Simulation summary

With r2SCAN, we obtain for a tellurium atom occupying an antimony lattice site (Te_Sb) in gallium antimonide (charge state +1) a distance from Te to Ga (the 4 nearest Ga) of 2.76 Å and a stretching force constant between Te and Ga (the 4 nearest Ga) of 2.7 eV/Å².